At the HSE06 level, Au(001)/GaAs(001) interface with In on the Ga site (1.56×10¹⁴ per cm²) (remark: an idealized interface; the same calculation in r2SCAN failed its lab check on Si and Ge) shows an energy relative to the main interface site (in place of Ga, in the interior of GaAs) of 0.31 eV, an energy relative to the main interface site (in place of Ga, in the third atomic layer of GaAs) of 0.28 eV and an energy relative to the main interface site (in place of Ga, in the first atomic layer of GaAs) of 0.00 eV.
At the r2SCAN level, NbC on ZnO(000-1) shows an interface energy of -1.42 J/m².
At the r2SCAN+rVV10 level, cubic hafnium oxide (111) on tetragonal magnesium fluoride (100) shows a work of separation of 1.32 J/m², a shortest distance across of 1.98 Å and an interface dipole of -0.69 eV.
At the r2SCAN+rVV10 level, the ML hafnium disulfide/chromium(110) interface shows a unrelaxed work of separation of 2.291 J/m², a spacing of 1.882 Å, a work function of the contact of 4.968 eV and a change of vacuum level on adding the sheet of 0.081 eV.
According to r2SCAN+rVV10 with HSE06 band edges, tetragonal zinc fluoride (101) on top of rhombohedral MgPSe3(0001) has a valence offset (film less substrate) of -3.05 eV and a conduction offset (film less substrate) of 0.10 eV.
According to r2SCAN+rVV10, monoclinic Pt6Si5(001) on hexagonal Nb2AlC(0001) has a work of separation of 4.85 J/m², a shortest distance across of 2.46 Å and a contact potential of 0.28 eV.
According to r2SCAN+rVV10 with HSE06 band edges, cubic gallium phosphide (110) on top of monoclinic Lu2WO6(001) has a valence offset (film less substrate) of 3.11 eV and a conduction offset (film less substrate) of 0.58 eV.
According to r2SCAN+rVV10, copper(111) bonded to hafnium oxide (001) (tetragonal zirconia type) has a spacing of 2.06 Å.
According to HSE06 + SOC, the In0.5625Al0.4375As0.5Sb0.5/gallium antimonide heterojunction, coherently strained to (001)-oriented GaSb has an electron barrier from the first layer into the second of 0.124 eV, a hole barrier from the first layer into the second of -0.447 eV, a calculated first layer's gap of 0.912 eV and a calculated second layer's gap of 0.589 eV.
At the r2SCAN level, amorphous Nd0.7Ca0.3O1.35 on GaN (remark: a learned potential made the glass) shows an insulator density of 5.567 g/cm³ and an insulator's optical permittivity of 3.885.
According to r2SCAN, N substituting for As or P at the In0.5Al0.5As/InP(001) interface (1.43×10¹⁴ per cm²) has an energy relative to the main interface site (in place of P, in the interior of InP) of 0.32 eV, an energy relative to the main interface site (in place of P, in the sixth atomic layer of InP) of 0.32 eV, an energy relative to the main interface site (in place of P, in the fourth atomic layer of InP) of 0.31 eV, an energy relative to the main interface site (in place of P, in the second atomic layer of InP) of 0.33 eV, an energy relative to the main interface site (in place of As, in the first atomic layer of In0.5Al0.5As) of 0.00 eV and an energy relative to the main interface site (in place of As, in the interior of In0.5Al0.5As) of -0.23 eV.
According to r2SCAN+rVV10, gold(001) bonded to Zr-terminated orthorhombic perovskite-type strontium zirconate (101) has a spacing of 2.29 Å.
At the r2SCAN+rVV10 level, I4/mmm Ba2ZrO4(110) on P-4m2 CdZnTe2(100) [zincblende (110)] shows a work of separation of 0.66 J/m², a shortest distance across of 1.91 Å and an interface dipole of -0.84 eV.
At the r2SCAN+rVV10 with HSE06 band edges level, cubic calcium fluoride (111) on top of cubic boron arsenide (110) shows a valence offset (film less substrate) of -5.67 eV and a conduction offset (film less substrate) of 2.07 eV.
At the r2SCAN+rVV10 level, P4/mmm CoPt(001) on Fm-3m PbSe(100) (remark: this method failed a lab check: work of separation) shows a work of separation of 1.82 J/m².
According to r2SCAN+rVV10 with HSE06 band edges, a cubic LaZn(100) contact on tetragonal NdSF(001) (remark: this method failed a lab check: a barrier's change between two metals on one substrate; 4f levels left out) has an electron barrier of -0.39 eV and a hole barrier of 2.45 eV.
According to r2SCAN+rVV10 with HSE06 band edges, tetragonal hafnium silicate (101) on top of cubic indium antimonide (110) has a valence offset (film less substrate) of -3.37 eV and a conduction offset (film less substrate) of 3.84 eV.
At the r2SCAN with HSE06 band edges level, silicon(001) covered by Ca5Si3, with P segregated at the interface (remark: this method failed its lab check) shows an electron barrier of 0.90 eV and a hole barrier of 0.22 eV.
According to r2SCAN, Rh3Hf on an amorphous zirconia substrate (remark: a learned potential made the glass; this method failed a lab check: effective work function on HfO₂) has an effective work function of 4.404 eV.
According to r2SCAN+rVV10, rhombohedral molybdenum diboride (01-12) on rhombohedral bismuth selenide (0001) (remark: this method failed a lab check: work of separation) has a work of separation of 1.25 J/m².
At the r2SCAN+rVV10 level, orthorhombic antimony trisulfide (100) on tetragonal CdZnTe2(100) [zincblende (110)] shows a work of separation of 0.21 J/m², a shortest distance across of 2.78 Å and an interface dipole of -0.22 eV.
According to r2SCAN+rVV10 with dielectric-dependent hybrid r2SCAN band edges, tetragonal copper aluminum diselenide (110) on top of cubic aluminum arsenide (110) has a valence offset (film less substrate) of -0.12 eV.
At the r2SCAN+rVV10 level, the ML zirconium triselenide/tantalum nitride (110) interface (remark: the sheet didn't stay whole) shows a unrelaxed work of separation of 4.471 J/m², a spacing of 2.148 Å, a work function of the contact of 4.393 eV and a change of vacuum level on adding the sheet of 0.501 eV.
At the r2SCAN+rVV10 with HSE06 band edges level, Fm-3m RbI(100) on I4/mmm Ca4Bi2O(001) shows a valence offset (film less substrate) of -3.03 eV and a conduction offset (film less substrate) of 0.66 eV.